First-principles data

Q: What does r2SCAN meta-GGA give for an O atom (bonded to 3 Ga; 2.92 Å from the defect) at an O vacancy (charge +2; the missing O was bonded to 2 Ga and 2 Zn; nearest metals Ga at 2.2 Å, Ga at 2.4 Å, Zn at 2.5 Å, Zn at 2.8 Å and Ga at 3.4 Å) in non-crystalline Ga-Zn oxide of metal composition Ga:Zn = 5:1 (remark: not checked against measurements; a learned potential made the glass; without the cell's charged background, about 0.2 eV higher per unit of positive charge; with the core hole its sign may differ)?
A: The initial-state ΔBE(O 1s) vs. the O mean in the defect-free film is 0.67 eV and the initial-state O 1s core-level binding energy shift relative to the same atom in the defect-free structure is 0.79 eV.

Task: estimate the r2SCAN meta-GGA result for an O atom (of a hydroxyl; neighbours Zn at 2.07 Å (which has 4 O), In at 2.14 Å (5 O); H at 0.994 Å; 0.99 Å from the defect) at interstitial H (charge -1; as a hydroxyl; nearest metals Zn at 2.5 Å, In at 2.6 Å, In at 2.9 Å, In at 2.9 Å and In at 3.0 Å) in non-crystalline In-Zn oxide of metal composition In:Zn = 5:1 (remark: not checked against measurements; a learned potential made the glass; it may ionize in a larger cell; metals trap two of the electrons, and in HSE06 such forms are almost never as stable as charge +1; without the cell's charged background, about 0.2 eV higher per unit of positive charge; with the core hole its sign may differ).
Answer: initial-state ΔBE(O 1s) vs. the O mean in the defect-free film 0.41 eV and initial-state O 1s core-level binding energy shift relative to the same atom in the defect-free structure 0.12 eV

Task: estimate the r2SCAN meta-GGA result for an O atom (bonded to 4 In; 3.36 Å from the defect) (the higher in shift of 2 such) at an O vacancy with one H 2.1 Å away (charge -1; as H on metal; the missing O was bonded to 3 In; the metals nearest to the vacant site are In at 1.6 Å, In at 1.8 Å, In at 2.1 Å, In at 3.6 Å and In at 3.8 Å) in amorphous In2O3 (remark: not checked against measurements; a learned potential made the glass; it may ionize in a larger cell; metals trap two of the electrons, and in HSE06 such forms are almost never as stable as charge +1; without the cell's charged background, about 0.2 eV higher per unit of positive charge; with the core hole its sign may differ).
Answer: initial-state ΔBE(O 1s) vs. the O mean in the defect-free film 0.34 eV and initial-state O 1s core-level binding energy shift relative to the same atom in the defect-free structure 0.02 eV

Task: estimate the r2SCAN meta-GGA result for an O atom (bonded to 2 In and 1 Ga; 3.32 Å from the defect) at an O vacancy holding one H (charge +1; as H on metal; the missing O was bonded to 3 In and 1 Ga; nearest metals In at 2.1 Å, In at 2.1 Å, Ga at 2.4 Å, In at 2.6 Å and In at 3.6 Å) in amorphous In-Ga oxide (In:Ga = 3:1) (remark: not checked against measurements; a learned potential made the glass; without the cell's charged background, about 0.2 eV higher per unit of positive charge; with the core hole its sign may differ).
Answer: initial-state ΔBE(O 1s) vs. the O mean in the defect-free film -0.11 eV and initial-state O 1s core-level binding energy shift relative to the same atom in the defect-free structure 0.04 eV

Q: What does r2SCAN meta-GGA give for an O atom (bonded to 2 In and 1 Ga; to 3 In and 1 Ga without the defect; 2.90 Å from the defect) at an O vacancy holding two H (charge +2; as one H on metal and a hydroxyl; the missing O was bonded to 3 In; nearest metals In at 2.1 Å, In at 2.1 Å, In at 2.2 Å, In at 3.0 Å and In at 3.5 Å) in amorphous oxide with a metal composition of In:Ga:Zn = 4:1:1 (remark: not checked against measurements; a learned potential made the glass; the structure isn't a minimum in HSE06; without the cell's charged background, about 0.2 eV higher per unit of positive charge; with the core hole its sign may differ)?
A: The initial-state ΔBE(O 1s) vs. the O mean in the defect-free film is 0.57 eV and the initial-state O 1s core-level binding energy shift relative to the same atom in the defect-free structure is 0.06 eV.

Q: What does r2SCAN meta-GGA give for an O atom (of a hydroxyl; neighbours Ga at 2.06 Å (which has 5 O), In at 2.12 Å (5 O); H at 0.993 Å; 0.99 Å from the defect) at interstitial H (charge -1; as a hydroxyl; nearest metals Ga at 2.4 Å, In at 2.4 Å, Ga at 2.5 Å, Zn at 2.6 Å and Ga at 2.7 Å) in amorphous In-Ga-Zn oxide (In:Ga:Zn = 1:4:1) (remark: not checked against measurements; a learned potential made the glass; metals trap two of the electrons, and in HSE06 such forms are almost never as stable as charge +1; without the cell's charged background, about 0.2 eV higher per unit of positive charge; with the core hole its sign may differ)?
A: The initial-state ΔBE(O 1s) vs. the O mean in the defect-free film is 0.12 eV and the initial-state O 1s core-level binding energy shift relative to the same atom in the defect-free structure is 0.61 eV.

Q: What does r2SCAN meta-GGA give for an O atom (bonded to 4 Zn; 2.94 Å from the defect) at an O vacancy holding one H (charge +1; as H on metal; the missing O was bonded to 1 Ga and 3 Zn; nearest metals Zn at 1.7 Å, Zn at 2.3 Å, Zn at 2.5 Å, Zn at 2.6 Å and Ga at 3.3 Å) in non-crystalline Ga-Zn oxide of metal composition Ga:Zn = 1:2 (remark: not checked against measurements; a learned potential made the glass; includes a lasting rearrangement of the glass; without the cell's charged background, about 0.2 eV higher per unit of positive charge; with the core hole its sign may differ)?
A: The initial-state ΔBE(O 1s) vs. the O mean in the defect-free film is -0.40 eV and the initial-state O 1s core-level binding energy shift relative to the same atom in the defect-free structure is 0.20 eV.

Task: estimate the r2SCAN meta-GGA result for an O atom (bonded to 1 In, 1 Ga and 2 Zn; 2.62 Å from the defect) at interstitial H (charge +1; as a hydroxyl; nearest metals Ga at 2.5 Å, In at 2.6 Å, Zn at 2.7 Å, In at 2.8 Å and Ga at 2.8 Å) in amorphous oxide with a metal composition of In:Ga:Zn = 2:3:1 (remark: not checked against measurements; a learned potential made the glass; without the cell's charged background, about 0.2 eV higher per unit of positive charge; with the core hole its sign may differ).
Answer: initial-state ΔBE(O 1s) vs. the O mean in the defect-free film 0.47 eV and initial-state O 1s core-level binding energy shift relative to the same atom in the defect-free structure 0.27 eV

Task: estimate the r2SCAN meta-GGA result for an O atom (bonded to 1 In and 2 Zn; 2.60 Å from the defect) at an O vacancy holding one H (charge -1; as H on metal; the missing O was bonded to 2 In and 2 Zn; nearest metals Zn at 1.8 Å, In at 1.8 Å, Zn at 2.3 Å, In at 2.3 Å and Zn at 3.3 Å) in non-crystalline In-Zn oxide of metal composition In:Zn = 2:1 (remark: not checked against measurements; a learned potential made the glass; the structure isn't a minimum in HSE06; it may ionize in a larger cell; metals trap two of the electrons, and in HSE06 such forms are almost never as stable as charge +1; without the cell's charged background, about 0.2 eV higher per unit of positive charge; with the core hole its sign may differ).
Answer: initial-state ΔBE(O 1s) vs. the O mean in the defect-free film -0.21 eV and initial-state O 1s core-level binding energy shift relative to the same atom in the defect-free structure 0.00 eV

Task: estimate the r2SCAN meta-GGA result for an O atom (bonded to 2 In, 1 Ga and 1 Zn; to 3 In and 1 Ga without the defect; 4.00 Å from the defect) at interstitial H (charge +1; as a hydroxyl; nearest metals Zn at 2.5 Å, In at 2.7 Å, In at 2.8 Å, In at 2.8 Å and In at 3.4 Å) in amorphous In-Ga-Zn oxide (In:Ga:Zn = 10:1:1) (remark: not checked against measurements; a learned potential made the glass; without the cell's charged background, about 0.2 eV higher per unit of positive charge; with the core hole its sign may differ).
Answer: initial-state ΔBE(O 1s) vs. the O mean in the defect-free film 0.32 eV and initial-state O 1s core-level binding energy shift relative to the same atom in the defect-free structure 0.10 eV

Q: What does r2SCAN meta-GGA give for an O atom (bonded to 2 In and 2 Zn; 3.89 Å from the defect) at an O vacancy (charge 0; the missing O was bonded to 2 Ga and 1 Zn; nearest metals Ga at 1.3 Å, Zn at 1.9 Å, Ga at 2.7 Å, Zn at 2.8 Å and In at 3.4 Å) in amorphous oxide with a metal composition of In:Ga:Zn = 2:1:2 (remark: not checked against measurements; a learned potential made the glass; includes a lasting rearrangement of the glass; with the core hole its sign may differ)?
A: The initial-state ΔBE(O 1s) vs. the O mean in the defect-free film is -0.76 eV and the initial-state O 1s core-level binding energy shift relative to the same atom in the defect-free structure is -0.13 eV.

Task: estimate the r2SCAN meta-GGA result for an O atom (bonded to 1 In and 3 Zn; 2.74 Å from the defect) at an O vacancy (charge +2; the missing O was bonded to 2 In and 2 Zn; nearest metals In at 2.2 Å, Zn at 2.2 Å, In at 2.3 Å, Zn at 2.8 Å and Zn at 3.4 Å) in amorphous In-Zn oxide (In:Zn = 1:2) (remark: not checked against measurements; a learned potential made the glass; without the cell's charged background, about 0.2 eV higher per unit of positive charge; with the core hole its sign may differ).
Answer: initial-state ΔBE(O 1s) vs. the O mean in the defect-free film 0.22 eV and initial-state O 1s core-level binding energy shift relative to the same atom in the defect-free structure 0.27 eV

Task: estimate the r2SCAN meta-GGA result for an O atom (bonded to 2 In, 1 Ga and 1 Zn; to 2 In and 1 Ga without the defect; 3.43 Å from the defect) at an O vacancy with one H 4.3 Å away (charge +1; as H on metal; the missing O was bonded to 3 Ga and 1 Zn; the metals nearest to the vacant site are Ga at 2.1 Å, Zn at 2.2 Å, Ga at 2.4 Å, Ga at 2.5 Å and Ga at 3.1 Å) in amorphous InGaZnO4 of low density (5.53 g/cm³) (remark: not checked against measurements; a learned potential made the glass; the structure isn't a minimum in HSE06; without the cell's charged background, about 0.2 eV higher per unit of positive charge; with the core hole its sign may differ).
Answer: initial-state ΔBE(O 1s) vs. the O mean in the defect-free film 0.06 eV and initial-state O 1s core-level binding energy shift relative to the same atom in the defect-free structure 0.37 eV

Q: What does r2SCAN meta-GGA give for an O atom (bonded to 1 In and 3 Zn; 3.04 Å from the defect) at an O vacancy (charge 0; the missing O was bonded to 2 In and 2 Zn; nearest metals In at 1.6 Å, In at 1.9 Å, Zn at 2.3 Å, Zn at 2.7 Å and Zn at 2.9 Å) in amorphous In-Ga-Zn oxide (In:Ga:Zn = 5:1:6) (remark: not checked against measurements; a learned potential made the glass; with the core hole its sign may differ)?
A: The initial-state ΔBE(O 1s) vs. the O mean in the defect-free film is -0.11 eV and the initial-state O 1s core-level binding energy shift relative to the same atom in the defect-free structure is 0.14 eV.

Task: estimate the r2SCAN meta-GGA result for an O atom (bonded to 1 In and 2 Ga; 2.21 Å from the defect) (the higher in shift of 2 such) at an O vacancy (charge +2; the missing O was bonded to 3 Ga; nearest metals Ga at 1.8 Å, Ga at 1.9 Å, Ga at 3.3 Å, Ga at 3.5 Å and Ga at 3.6 Å) in non-crystalline In-Ga oxide of metal composition In:Ga = 1:5 (remark: not checked against measurements; a learned potential made the glass; includes a lasting rearrangement of the glass; without the cell's charged background, about 0.2 eV higher per unit of positive charge; with the core hole its sign may differ).
Answer: initial-state ΔBE(O 1s) vs. the O mean in the defect-free film 0.17 eV and initial-state O 1s core-level binding energy shift relative to the same atom in the defect-free structure 0.22 eV

Task: estimate the r2SCAN meta-GGA result for an O atom (bonded to 2 Ga; 3.31 Å from the defect) at an O vacancy holding one H (charge -1; as H on metal; the missing O was bonded to 3 Ga; nearest metals Ga at 1.4 Å, Ga at 1.7 Å, Ga at 2.1 Å, Ga at 3.1 Å and Ga at 3.5 Å) in amorphous Ga2O3 (remark: not checked against measurements; a learned potential made the glass; metals trap two of the electrons; without the cell's charged background, about 0.2 eV higher per unit of positive charge; with the core hole its sign may differ).
Answer: initial-state ΔBE(O 1s) vs. the O mean in the defect-free film -0.92 eV and initial-state O 1s core-level binding energy shift relative to the same atom in the defect-free structure -0.17 eV